Calculated properties

[WC] SrGeF [R-3m], (11-20) surface, 4.1 Å film: electron affinity (EA) = 2.28 eV
[HSE06] In3Ga2AsSb4 [Imm2], (100) surface, 8.9 Å film: electron affinity (EA) = 3.82 eV
[r2SCAN] cristobalite-type GeO₂ [P4₁2₁2], (101) surface, film 8.2 angstroms in thickness: electron affinity (EA) = 4.85 eV
[HISS] ilmenite NiTiO₃, (11-20) surface, film 5.0 angstroms in thickness (remark: not the ground state): electron affinity (EA) = 3.79 eV
[BEEF-vdW] Pb₂Sn₄S₃Se₃ [P-3m1], (10-10) surface, film 10.8 angstroms in thickness: electron affinity (EA) = 4.39 eV
[BLYP] CdHg₄Se₃Te₂ [Imm2], (100) surface, film 8.9 angstroms in thickness: electron affinity (EA) = 4.39 eV
[vdW-DF-cx] In₂HfO₅ [Cmcm], (001) surface, film 16.1 angstroms in thickness: electron affinity (EA) = 3.95 eV
[r2SCAN+D3(BJ)] CdBr₂ [R-3m], two-dimensional crystal, 4-layer: electron affinity (EA) = 3.97 eV
[HSE06] Sc₄CSn₂ [I4/mmm], (001) surface, film 7.4 angstroms in thickness: electron affinity (EA) = 3.34 eV
[r2SCAN] Ba₂MgAsSb [Cmc2₁], (100) surface, film 4.7 angstroms in thickness: electron affinity (EA) = 1.25 eV
[HSE06] Sc2Ga3AlN6 [C2/m], (100) surface, 9.1 Å film: electron affinity (EA) = 2.45 eV
[HSE06] SrAs [Immm], (100) surface, film 11.4 angstroms in thickness: electron affinity (EA) = 2.75 eV